[r2SCAN+D3(BJ)-ATM] CaCu2O3 in Pmmn, +0.5% biaxial strain in the (001) plane: density of states within about 0.4 eV of the Fermi level = 0.279 states/eV per atom, energy relative to the unstrained cell = 0.401 meV/atom, mean in-plane stress, positive in tension = 1.014 GPa
[rVV10] C₁₀H₂₄Cu₂N₄O₈ in P1̄, triclinic, at 2 GPa (remark: not the ground state; doubtful: two programs disagree under rVV10): mean electron effective mass = 3.01 m_e
[HSE06] B₂Al₂P₃Sb in Cm, monoclinic: formation energy = -0.24 eV/atom
[HSE06] Re₄V₃Si in Pmmm, orthorhombic: computed band gap = 0.00 eV